Q: What does DFT-HSE06 give for SbB3N3Br3 (Pmn2_1)?
A: The theoretical lowest direct bandgap is 3.32 eV and the theoretical E_g (with SOC) is 3.14 eV.